NO/Mo(110) was studied in RPBE//rev-vdW-DF2 (remark: the same calculation in rev-vdW-DF2 missed its lab check on binding energies), where its ΔG<sub>ads</sub> (harmonic approximation, 200 °C, 10 Pa) equals -1.74 eV, its ΔG<sub>ads</sub> (harmonic approximation, 300 °C, 10 Pa) equals -1.48 eV and its ΔG<sub>ads</sub> (harmonic approximation, 400 °C, 10 Pa) equals -1.23 eV.